Calculations on the point defect W_Mo in lacunar spinel Mo4GaS8 (space group F-43m) (6.25% W) with HSE (remark: doubtful) yield a net magnetic moment of the simulation cell (spin only) of 4 μB.

With optB88-vdW, we obtain for Zr6Si2O15F (space group P1) (close pair) (remark: doubtful: the moment doesn't fit the electron count, so bands are partly filled on this k-mesh) a net magnetic moment of the simulation cell (spin only) of 0.792 μB and a maximum site-projected spin moment of 0.506 μB.

With GGA-PBEsol, we obtain for the point defect P_O (site 3 of 3) in Sr3MoO6 (space group P2_1/c) (1 in 24) (remark: doubtful: the moment doesn't fit the electron count, so bands are partly filled on this k-mesh) a net magnetic moment of the simulation cell (spin only) of 0.762 μB and a maximum site-projected spin moment of 0.227 μB.

Calculations on the point defect Mg_Si in low quartz (SiO2) (1 in 9) with PBEsol+SOC yield a net magnetic moment of the simulation cell (spin only) of 2 μB, a maximum site-projected spin moment of 0.383 μB and a magnitude of the largest atomic orbital magnetic moment of 0.002 μB.

With r2SCAN+D4, we obtain for the point defect Bi_Zn (site 2 of 6) in CdZn6S7 (space group R3m) (1 in 18) a net magnetic moment of the simulation cell (spin only) of 1 μB and a maximum site-projected spin moment of 0.307 μB.

With DFT-LDA, we obtain for the point defect Nb_Hf in a sheet of HfSHBr (1 in 9) a net magnetic moment of the simulation cell (spin only) of 1 μB and a maximum site-projected spin moment of 0.558 μB.

Calculations on the point defect N_O (site 2 of 2) in CuAsO4 (space group C2/c) (6.25% N) with LDA+U yield a net magnetic moment of the simulation cell (spin only) of 1 μB and a maximum site-projected spin moment of 0.841 μB.

Calculations on Si substituting for V in Sr3MgV2O9 (space group P-3m1) (1 in 6) with MS0 yield a net magnetic moment of the simulation cell (spin only) of 1.001 μB and a maximum site-projected spin moment of 0.140 μB.

With DFT-LDA, we obtain for the point defect N_O (site 6 of 6) in MnI2O6 (space group P2_1) (8.33% N) (remark: not the ground state) a net magnetic moment of the simulation cell (spin only) of 9 μB and a maximum site-projected spin moment of 4.296 μB.

Calculations on a neutral K vacancy (site 1 of 2) in K2NaSbCl6 (space group R3) (30-atom cell) with DFT-LDA yield a net magnetic moment of the simulation cell (spin only) of 1 μB and a maximum site-projected spin moment of 0.223 μB.

Calculations on the point defect Al_Zn (site 4 of 4) in Mg2Zn4SSe5 (space group P3m1) (25% Al) with SOGGA (remark: doubtful) yield a net magnetic moment of the simulation cell (spin only) of 0.163 μB and a maximum site-projected spin moment of 0.022 μB.

Calculations on a neutral N vacancy in Sc3Al3N2O6 (space group C2/m) (28-atom cell) with GGA-PBEsol (remark: doubtful: the moment doesn't fit the electron count, so bands are partly filled on this k-mesh) yield a net magnetic moment of the simulation cell (spin only) of 0.625 μB and a maximum site-projected spin moment of 0.120 μB.

Calculations on the point defect Ge_N (site 5 of 7) in In6AlN7 (space group R3m) (3.57% Ge) with GGA-PBEsol (remark: doubtful: the moment doesn't fit the electron count, so bands are partly filled on this k-mesh) yield a net magnetic moment of the simulation cell (spin only) of 0.556 μB and a maximum site-projected spin moment of 0.130 μB.

Calculations on the point defect O_N in H4MnAs3NS6 (space group R3) (1 in 4) with HSE yield a net magnetic moment of the simulation cell (spin only) of 19 μB and a maximum site-projected spin moment of 4.507 μB.

With GGA-PBEsol, we obtain for the point defect V_F⁰ in Na2SnF6 (space group P-31m) (27-atom cell) a net magnetic moment of the simulation cell (spin only) of 1 μB and a maximum site-projected spin moment of 0.153 μB.

With r2SCAN+D3(BJ), we obtain for P substituting for Se (5-fold site) in RbSnSe2S (space group P-1) (1 in 12) a net magnetic moment of the simulation cell (spin only) of 1 μB and a maximum site-projected spin moment of 0.351 μB.

With GGA-PBEsol, we obtain for S substituting for O (site 1 of 4) in MgNiP2O7 (space group C2) (1 in 21) a net magnetic moment of the simulation cell (spin only) of 6 μB and a maximum site-projected spin moment of 1.631 μB.

Calculations on Mg substituting for Na (11-fold site) in Na3CoO2 (space group P42/mnm) (1 in 24) with GGA-PBEsol yield a net magnetic moment of the simulation cell (spin only) of 15.01 μB and a maximum site-projected spin moment of 1.637 μB.

Calculations on the point defect Sc_Ge (site 1 of 2) in GeSe2 (space group Fdd2) (1 in 12) with HSE (remark: doubtful) yield a net magnetic moment of the simulation cell (spin only) of 1 μB.

With r2SCAN+D3(BJ), we obtain for the point defect V_Ba⁰ in Ba2Lu2O5 (space group Ima2) (36-atom cell) (remark: doubtful) a net magnetic moment of the simulation cell (spin only) of 0.318 μB and a maximum site-projected spin moment of 0.146 μB.

With r2SCAN+rVV10, we obtain for the point defect Pb_In in a sheet of InSbSe3 (14.3% Pb) a net magnetic moment of the simulation cell (spin only) of 0.967 μB and a maximum site-projected spin moment of 0.090 μB.

With rMS-RPBEl, we obtain for the point defect W_Y in y-Y2Si2O7 (1 in 8) a net magnetic moment of the simulation cell (spin only) of 3.001 μB and a maximum site-projected spin moment of 2.369 μB.

Calculations on the point defect V_O⁰ (site 4 of 4) in MgMn2P2O8F2 (space group P-1) (30-atom cell) with GGA-PBEsol yield a net magnetic moment of the simulation cell (spin only) of 0.000 μB and a maximum site-projected spin moment of 3.399 μB.

Calculations on the point defect V_Se⁰ (5-fold site) in Ca6ZrSe8 (space group Fm-3m) (30-atom cell) with r2SCAN+D3(BJ) (remark: doubtful: the moment doesn't fit the electron count, so bands are partly filled on this k-mesh) yield a net magnetic moment of the simulation cell (spin only) of 1.661 μB and a maximum site-projected spin moment of 0.253 μB.

With r²SCAN, we obtain for the point defect Co_V in VSe (space group Cmcm) (1 in 16) a net magnetic moment of the simulation cell (spin only) of 0.000 μB and a maximum site-projected spin moment of 2.522 μB.

With r²SCAN, we obtain for the point defect Rb_Sr in tetragonal SrHfO3 (space group I4/mcm) (1 in 8) (remark: doubtful) a net magnetic moment of the simulation cell (spin only) of 0.434 μB and a maximum site-projected spin moment of 0.031 μB.

With r²SCAN, we obtain for the point defect V_P⁰ in CsKCd2P2 (space group P-3m1) (24-atom cell) (remark: doubtful: the moment doesn't fit the electron count, so bands are partly filled on this k-mesh) a net magnetic moment of the simulation cell (spin only) of 0.555 μB and a maximum site-projected spin moment of 0.036 μB.

With rVV10, we obtain for the point defect Sb_W in WMo2VTe8 (space group P-6m2) (1 in 4) (remark: doubtful: the moment doesn't fit the electron count, so bands are partly filled on this k-mesh) a net magnetic moment of the simulation cell (spin only) of 4.105 μB and a maximum site-projected spin moment of 1.034 μB.

Calculations on the point defect Rh_Zr in scheelite ZrGeO4 (1 in 8) with GGA-PBEsol yield a net magnetic moment of the simulation cell (spin only) of 1 μB and a maximum site-projected spin moment of 0.501 μB.

Calculations on the point defect Li_i⁰ in Ba2ScBiO6 (space group R-3) (30-atom cell) with optPBE-vdW (remark: doubtful: the moment doesn't fit the electron count, so bands are partly filled on this k-mesh) yield a net magnetic moment of the simulation cell (spin only) of 0.650 μB and a maximum site-projected spin moment of 0.135 μB.

Calculations on the point defect N_O (4-fold site) in BaSrSe2O8 (space group R-3) (3.12% N) with GGA-PBEsol yield a net magnetic moment of the simulation cell (spin only) of 1 μB and a maximum site-projected spin moment of 0.573 μB.

Calculations on the point defect Br_S in MgAg2TiS4 (space group I-4) (1 in 16) with TASK yield a net magnetic moment of the simulation cell (spin only) of 1 μB and a maximum site-projected spin moment of 0.977 μB.